amorphous oxide of In and Zn in the atomic ratio 5:1, O atom (bonded to 3 In; to 3 In and 1 Zn without the defect; 1.63 Å from the defect) at interstitial H (charge -1; as a hydroxyl; nearest metals Zn at 2.5 Å, In at 2.6 Å, In at 2.8 Å, In at 2.9 Å and In at 2.9 Å) by r²SCAN (remark: not checked against measurements; a learned potential made the glass; it may ionize in a larger cell; metals trap two of the electrons, and in HSE06 such forms are almost never as stable as charge +1; includes a lasting rearrangement of the glass; without the cell's charged background, about 0.2 eV higher per unit of positive charge; with the core hole its sign may differ) => ΔEB(O 1s, initial state) with respect to the pristine-film O average -0.07 eV, initial-state ΔBE(O 1s) vs. the same atom without the defect -0.25 eV
neutral Rb atom interacting with a neutral Mo atom in vacuum, lowest electronic state found, classical scattering by the repulsive part of the potential, by centre-of-mass energy by scalar-relativistic ωB97M-V (remark: not checked against measurements) => momentum transfer cross-section σmt at a collision energy of 100 eV 4.91 Å², momentum transfer cross-section σmt at a collision energy of 300 eV 3.08 Å², momentum transfer cross-section σmt at a collision energy of 1000 eV 1.65 Å², momentum transfer cross-section σmt at a collision energy of 3000 eV 0.854 Å²
SiH2N(CH3)2* dissociation to SiHN(CH3)2* + H* at the (110) surface of tungsten by harmonic transition-state theory on RPBE//rev-vdW-DF2 => log10(k_rev/s⁻¹) at 300 °C, per site at unit coverages 10.6
gaseous C6H6, name: benzene by ωB97M-V//ωB97X-D3(BJ) => vertical ionization energy 9.31 eV, AIE 9.08 eV